Relaxed structures from a DFT study of Ti in place of Ga at the 180° domain wall on (21-30) in wurtzite GaN

They can include metastable forms and reference structures, such as a clean host or a free molecule. Learned potentials proposed many of the starting structures, and made any amorphous part.

The defect with the wall at one place (Ga107N108Ti, charge +1), relaxed in r2SCAN+rVV10:
216
Lattice="10.3488 0 0 0 8.4054 0 -0.0001 2.9988 28.1843" pbc="T T T"
N 2.784 0.242 0.392
N 7.958 0.242 0.393
Ga 4.759 0.259 0.399
Ga 9.933 0.259 0.399
N 0.196 2.029 0.744
Ga 2.172 2.012 0.744
N 5.37 2.029 0.744
Ga 7.346 2.012 0.744
N 2.779 5.656 1.443
N 7.953 5.656 1.443
Ga 4.758 5.66 1.451
Ga 9.933 5.66 1.451
Ga 2.15 7.441 1.747
Ga 7.324 7.441 1.747
N 0.211 7.45 1.762
N 5.386 7.45 1.762
Ga 4.736 2.648 2.447
Ga 9.91 2.648 2.447
N 2.794 2.649 2.457
N 7.969 2.65 2.457
N 0.208 4.441 2.805
Ga 2.151 4.446 2.791
N 5.382 4.441 2.805
Ga 7.325 4.446 2.792
N 2.79 8.05 3.491
Ga 4.737 8.054 3.492
N 7.964 8.05 3.491
Ga 9.911 8.054 3.492
N 0.203 1.446 3.841
Ga 2.151 1.443 3.836
N 5.378 1.447 3.841
Ga 7.325 1.443 3.836
N 2.79 5.045 4.534
Ga 4.737 5.046 4.532
N 7.965 5.045 4.535
Ga 9.911 5.046 4.531
N 0.203 6.847 4.878
Ga 2.153 6.848 4.868
N 5.378 6.848 4.878
Ga 7.327 6.848 4.869
N 2.79 2.045 5.574
Ga 4.739 2.045 5.566
N 7.965 2.046 5.574
Ga 9.913 2.045 5.566
N 0.203 3.845 5.921
Ga 2.152 3.846 5.911
N 5.377 3.845 5.921
Ga 7.326 3.846 5.911
N 2.789 7.448 6.612
Ga 4.738 7.448 6.603
N 7.964 7.448 6.612
Ga 9.913 7.449 6.602
Ga 2.152 0.843 6.949
Ga 7.325 0.843 6.949
N 0.202 0.843 6.961
N 5.376 0.843 6.96
Ga 4.737 4.447 7.644
Ga 9.911 4.448 7.64
N 2.789 4.446 7.654
N 7.964 4.447 7.654
N 0.202 6.247 7.999
Ga 2.152 6.247 7.987
N 5.376 6.248 8
Ga 7.324 6.248 7.987
N 2.788 1.444 8.693
Ga 4.737 1.443 8.683
N 7.962 1.444 8.694
Ga 9.91 1.443 8.68
N 0.202 3.244 9.04
Ga 2.152 3.244 9.025
N 5.374 3.245 9.04
Ga 7.32 3.244 9.023
N 2.787 6.847 9.733
Ga 4.736 6.848 9.722
N 7.962 6.847 9.733
Ga 9.91 6.849 9.716
Ga 2.152 8.648 10.067
N 5.373 8.649 10.082
Ga 7.319 8.646 10.065
N 0.201 8.65 10.08
Ga 9.902 3.86 10.74
N 2.784 3.846 10.772
Ga 4.737 3.847 10.761
N 7.961 3.846 10.771
N 0.2 5.647 11.119
Ga 2.152 5.649 11.109
N 5.371 5.646 11.119
Ga 7.317 5.65 11.107
N 2.784 9.248 11.815
Ga 4.739 9.245 11.808
N 7.96 9.247 11.814
Ga 9.903 9.224 11.798
Ga 2.174 2.642 12.141
Ga 7.312 2.638 12.126
N 0.193 2.648 12.169
N 5.374 2.647 12.161
Ga 4.737 6.248 12.844
Ga 9.902 6.264 12.828
N 2.784 6.245 12.852
N 7.961 6.245 12.851
N 0.201 8.048 13.204
Ga 2.152 8.045 13.194
N 5.37 8.046 13.202
Ga 7.313 8.045 13.193
Ga 4.74 3.244 13.895
N 8.002 3.249 13.887
Ti 9.931 3.244 13.897
N 2.784 3.251 13.888
N 0.2 5.037 14.238
N 5.381 5.039 14.236
Ga 2.175 5.056 14.246
Ga 7.315 5.067 14.248
N 2.793 8.648 14.932
N 7.971 8.645 14.929
Ga 9.902 8.63 14.944
Ga 4.739 8.651 14.945
N 0.177 2.046 15.246
N 5.364 2.038 15.249
Ga 2.208 2.032 15.259
Ga 7.337 2.019 15.258
N 7.961 5.663 15.95
N 2.779 5.662 15.952
Ga 4.762 5.678 15.957
Ga 9.929 5.693 15.978
Ga 2.181 7.436 16.307
N 5.369 7.449 16.301
Ga 7.341 7.434 16.305
N 0.203 7.455 16.301
N 2.235 2.643 17.083
N 7.414 2.643 17.081
Ga 0.275 2.665 17.131
Ga 5.436 2.661 17.102
N 4.825 4.431 17.436
N 10.001 4.432 17.437
Ga 2.853 4.416 17.451
Ga 8.02 4.412 17.45
N 2.243 8.056 18.136
N 7.416 8.056 18.134
Ga 0.267 8.062 18.162
Ga 5.435 8.06 18.156
Ga 2.873 9.839 18.458
Ga 8.042 9.841 18.454
N 9.983 9.85 18.454
N 4.809 9.852 18.453
N 2.225 5.05 19.149
N 7.4 5.051 19.148
Ga 5.458 5.049 19.154
Ga 0.285 5.052 19.16
Ga 2.87 6.846 19.501
N 4.812 6.841 19.498
Ga 8.041 6.848 19.499
N 9.985 6.842 19.497
Ga 0.283 10.454 20.207
N 2.229 10.451 20.182
Ga 5.458 10.455 20.201
N 7.405 10.451 20.182
Ga 2.869 3.843 20.544
N 4.816 3.847 20.532
Ga 8.041 3.843 20.543
N 9.99 3.847 20.532
Ga 0.282 7.447 21.242
N 2.228 7.446 21.227
Ga 5.456 7.447 21.241
N 7.403 7.446 21.226
Ga 2.866 9.248 21.578
N 4.816 9.248 21.571
Ga 8.039 9.248 21.578
N 9.989 9.248 21.571
Ga 0.279 4.445 22.275
N 2.228 4.446 22.265
Ga 5.453 4.445 22.274
N 7.402 4.446 22.265
Ga 2.866 6.246 22.62
N 4.815 6.245 22.613
Ga 8.04 6.246 22.619
N 9.989 6.245 22.613
Ga 0.277 9.848 23.317
N 2.227 9.848 23.306
Ga 5.452 9.848 23.315
N 7.402 9.848 23.306
Ga 2.868 3.243 23.653
N 4.815 3.245 23.651
Ga 8.042 3.244 23.653
N 9.989 3.244 23.651
N 2.228 6.843 24.346
N 7.402 6.843 24.346
Ga 0.28 6.847 24.351
Ga 5.454 6.847 24.351
Ga 2.869 8.642 24.692
N 4.815 8.645 24.694
Ga 8.043 8.642 24.692
N 9.99 8.645 24.694
Ga 0.28 3.844 25.394
N 2.223 3.849 25.38
Ga 5.454 3.844 25.393
N 7.397 3.849 25.38
Ga 2.869 5.641 25.738
N 4.811 5.64 25.729
Ga 8.044 5.641 25.738
N 9.985 5.64 25.729
N 2.22 9.245 26.423
N 7.394 9.245 26.424
Ga 0.281 9.254 26.438
Ga 5.455 9.254 26.438
Ga 2.847 11.035 26.733
N 4.826 11.039 26.743
Ga 8.021 11.035 26.734
N 10.001 11.039 26.743
Ga 0.26 6.278 27.441
N 2.236 6.26 27.442
Ga 5.434 6.278 27.442
N 7.41 6.26 27.442
Ga 2.847 8.031 27.786
N 4.822 8.047 27.793
Ga 8.021 8.031 27.786
N 9.996 8.047 27.793

The defect with the wall at one place (Ga107N108Ti, charge +1), relaxed in r2SCAN+rVV10:
216
Lattice="10.3488 0 0 0 8.4054 0 -0.0001 2.9988 28.1843" pbc="T T T"
N 2.784 0.242 0.393
N 7.958 0.242 0.393
Ga 4.759 0.259 0.399
Ga 9.934 0.259 0.399
N 0.196 2.03 0.743
Ga 2.172 2.012 0.743
N 5.371 2.03 0.743
Ga 7.346 2.012 0.744
N 2.78 5.656 1.443
N 7.954 5.656 1.443
Ga 4.759 5.66 1.452
Ga 9.933 5.66 1.451
Ga 2.15 7.441 1.747
Ga 7.325 7.441 1.747
N 0.212 7.45 1.762
N 5.386 7.45 1.762
Ga 4.736 2.649 2.447
Ga 9.91 2.648 2.446
N 2.795 2.65 2.456
N 7.969 2.65 2.457
N 0.208 4.441 2.805
Ga 2.151 4.446 2.791
N 5.383 4.441 2.805
Ga 7.326 4.446 2.792
N 2.79 8.051 3.491
Ga 4.737 8.054 3.492
N 7.964 8.051 3.491
Ga 9.91 8.054 3.492
N 0.203 1.447 3.84
Ga 2.151 1.443 3.835
N 5.377 1.447 3.841
Ga 7.325 1.443 3.835
N 2.79 5.046 4.534
Ga 4.737 5.047 4.532
N 7.964 5.046 4.535
Ga 9.911 5.047 4.531
N 0.203 6.848 4.878
Ga 2.153 6.848 4.868
N 5.377 6.848 4.878
Ga 7.327 6.848 4.869
N 2.79 2.046 5.573
Ga 4.738 2.046 5.565
N 7.964 2.046 5.574
Ga 9.912 2.045 5.565
N 0.203 3.845 5.921
Ga 2.152 3.846 5.91
N 5.377 3.846 5.922
Ga 7.325 3.846 5.911
N 2.789 7.448 6.612
Ga 4.738 7.449 6.603
N 7.963 7.448 6.613
Ga 9.912 7.449 6.602
Ga 2.151 0.843 6.948
Ga 7.324 0.843 6.948
N 0.201 0.844 6.96
N 5.375 0.844 6.96
Ga 4.736 4.447 7.644
Ga 9.91 4.449 7.639
N 2.788 4.447 7.654
N 7.963 4.447 7.654
N 0.201 6.248 7.999
Ga 2.151 6.248 7.987
N 5.374 6.248 8
Ga 7.322 6.248 7.987
N 2.786 1.445 8.692
Ga 4.735 1.444 8.681
N 7.961 1.445 8.693
Ga 9.908 1.445 8.678
N 0.2 3.245 9.04
Ga 2.151 3.245 9.025
N 5.372 3.245 9.041
Ga 7.319 3.245 9.023
N 2.785 6.848 9.733
Ga 4.734 6.848 9.722
N 7.961 6.848 9.734
Ga 9.908 6.849 9.716
Ga 2.15 8.648 10.065
N 5.371 8.65 10.079
Ga 7.317 8.647 10.062
N 0.199 8.651 10.078
Ga 9.9 3.863 10.738
N 2.783 3.846 10.772
Ga 4.736 3.848 10.762
N 7.959 3.847 10.772
N 0.198 5.649 11.12
Ga 2.15 5.65 11.109
N 5.369 5.648 11.12
Ga 7.315 5.651 11.108
N 2.782 9.249 11.81
Ga 4.736 9.245 11.804
N 7.958 9.248 11.81
Ga 9.9 9.224 11.794
Ga 2.174 2.643 12.145
Ga 7.313 2.638 12.131
N 0.19 2.649 12.169
N 5.373 2.645 12.162
Ga 4.737 6.247 12.849
Ga 9.901 6.263 12.832
N 2.781 6.247 12.854
N 7.958 6.248 12.853
N 5.368 8.05 13.198
N 0.198 8.051 13.199
Ga 2.151 8.05 13.193
Ga 7.311 8.051 13.191
N 2.776 3.241 13.892
Ga 4.737 3.245 13.891
N 8.001 3.243 13.891
Ti 9.929 3.246 13.892
N 0.191 5.036 14.239
N 5.373 5.042 14.241
Ga 2.174 5.052 14.239
Ga 7.312 5.065 14.241
Ga 4.737 8.645 14.938
Ga 9.9 8.623 14.939
N 2.789 8.654 14.927
N 7.964 8.652 14.926
N 0.196 2.047 15.271
Ga 2.172 2.036 15.296
N 5.38 2.042 15.275
Ga 7.313 2.027 15.307
N 2.795 5.644 15.971
N 7.97 5.644 15.97
Ga 4.738 5.653 15.992
Ga 9.901 5.665 16.019
N 0.196 7.442 16.29
Ga 2.179 7.437 16.291
N 5.362 7.44 16.291
Ga 7.338 7.436 16.291
N 2.778 2.658 16.993
Ga 4.76 2.677 17
N 7.96 2.66 16.991
Ga 9.929 2.686 17.025
Ga 2.179 4.433 17.348
N 5.368 4.448 17.342
Ga 7.34 4.431 17.346
N 0.201 4.451 17.342
N 2.239 8.045 18.124
N 7.412 8.044 18.123
Ga 0.268 8.063 18.147
Ga 5.435 8.062 18.143
Ga 2.853 9.813 18.493
N 4.827 9.835 18.476
Ga 8.021 9.811 18.492
N 10.001 9.833 18.477
Ga 0.269 5.061 19.204
N 2.246 5.053 19.175
Ga 5.437 5.059 19.198
N 7.418 5.053 19.173
Ga 2.873 6.84 19.495
N 4.811 6.849 19.495
Ga 8.045 6.839 19.493
N 9.985 6.849 19.493
Ga 0.287 10.452 20.199
N 2.227 10.453 20.191
Ga 5.459 10.452 20.195
N 7.402 10.453 20.189
Ga 2.872 3.843 20.539
N 4.814 3.839 20.538
Ga 8.044 3.845 20.537
N 9.988 3.839 20.536
N 2.231 7.449 21.223
N 7.406 7.448 21.222
Ga 0.285 7.453 21.241
Ga 5.459 7.453 21.24
Ga 2.87 9.246 21.585
Ga 8.043 9.246 21.584
N 4.818 9.251 21.574
N 9.992 9.251 21.574
Ga 0.283 4.444 22.28
N 2.23 4.443 22.265
Ga 5.458 4.444 22.279
N 7.405 4.443 22.265
Ga 2.868 6.245 22.616
N 4.817 6.245 22.61
Ga 8.041 6.245 22.615
N 9.991 6.245 22.61
Ga 0.28 9.848 23.317
N 2.229 9.848 23.309
Ga 5.454 9.848 23.317
N 7.404 9.848 23.308
Ga 2.87 3.244 23.654
N 4.817 3.245 23.653
Ga 8.044 3.244 23.654
N 9.991 3.244 23.653
Ga 0.281 6.847 24.349
N 2.229 6.843 24.344
Ga 5.456 6.847 24.349
N 7.404 6.843 24.343
Ga 2.87 8.641 24.693
N 4.817 8.645 24.695
Ga 8.045 8.641 24.693
N 9.991 8.644 24.695
Ga 0.282 3.844 25.395
N 2.224 3.849 25.381
Ga 5.456 3.844 25.395
N 7.399 3.849 25.381
Ga 2.871 5.642 25.737
N 4.813 5.641 25.729
Ga 8.045 5.642 25.737
N 9.987 5.64 25.728
N 2.221 9.245 26.424
N 7.396 9.245 26.424
Ga 0.282 9.254 26.438
Ga 5.457 9.254 26.438
Ga 2.848 11.035 26.734
N 4.828 11.039 26.743
Ga 8.022 11.035 26.734
N 10.002 11.039 26.743
Ga 0.261 6.278 27.441
N 2.237 6.26 27.442
Ga 5.435 6.278 27.441
N 7.411 6.26 27.442
Ga 2.848 8.031 27.786
N 4.823 8.047 27.794
Ga 8.022 8.031 27.786
N 9.997 8.047 27.793
